## Ti₃WSi₈ [C222], Al substituting for Si (next to 9 Si, 4 Ti and 1 W), 1-in-16 replacement
r2SCAN meta-GGA results
lattice constant a: 8.196 Å
lattice constant b: 8.539 Å
lattice constant c: 4.754 Å
mean distance from the doped site to its 14 nearest neighbours: 2.813 Å
change in volume per atom: 0.848 %